First-principles data

r2SCAN+rVV10 run on PuCuLi₂Cl₈ (P-1) finished: E_f = -1.75 eV per atom
r2SCAN meta-GGA run on NbZr₂Ca₃N₆ (C2/m) finished: E_f = -1.64 eV per atom
r2SCAN meta-GGA run on Ni₂TiMg (P4/mmm) finished: E_f = -0.31 eV per atom
r2SCAN+rVV10 run on Re₂O₄Cl₅ (P1) finished: E_f = -1.25 eV per atom
r2SCAN+rVV10 run on YBaBSe₄ (P2₁/m) finished: E_f = -1.56 eV per atom
r2SCAN meta-GGA run on SnGaRh₄Sc₂ (R-3m) finished: E_f = -0.96 eV per atom
r2SCAN meta-GGA run on rhombohedral erbium oxyfluoride finished: E_f = -4.28 eV per atom
r2SCAN meta-GGA run on GaNiFeNb (I-4m2) finished: E_f = -0.24 eV per atom
r2SCAN+rVV10 run on SnCaSe₃ (R-3) finished: E_f = -1.09 eV per atom
r2SCAN+U run on Ti₈KO₁₆ (P-1) finished: E_f = -3.22 eV per atom
r2SCAN+rVV10 run on SnIn₄S₇ (Pc) finished: E_f = -0.67 eV per atom
r2SCAN meta-GGA run on IrRh₂Ni (I4/mmm) finished: E_f = -0.01 eV per atom
r2SCAN meta-GGA run on Mn₄Nb₅P₄ (I4/m) finished: E_f = -0.80 eV per atom
r2SCAN+rVV10 run on InTl₂Cs₃Cl₆ (C2/m) finished: E_f = -1.69 eV per atom
r2SCAN meta-GGA run on Ru₃MoNb₄ (Pmmm) finished: E_f = -0.26 eV per atom
r2SCAN+U+rVV10 run on MnPb₂O₂Cl₂ (C2/m) finished: E_f = -1.58 eV per atom
r2SCAN meta-GGA run on InCu₄Sc (F-43m) finished: E_f = -0.30 eV per atom
r2SCAN+U run on Cu₂TlK₃F₉ (C2) finished: E_f = -2.35 eV per atom
r2SCAN meta-GGA run on Na₂HTeSO₅F₃ (P2₁/c) finished: E_f = -1.91 eV per atom
r2SCAN meta-GGA run on In₂BaSi₃O₁₀ (P2₁/m) finished: E_f = -2.75 eV per atom
r2SCAN meta-GGA run on AgAsSeS (Pm) finished: E_f = -0.14 eV per atom
r2SCAN meta-GGA run on Ga₄CuCa₅ (P4/mmm) finished: E_f = -0.38 eV per atom
r2SCAN+rVV10 run on La₈AsTe₄S₃ (R-3m) finished: E_f = -2.09 eV per atom
r2SCAN+U+rVV10 run on VAg₂KBr₆ (P1) finished: E_f = -0.94 eV per atom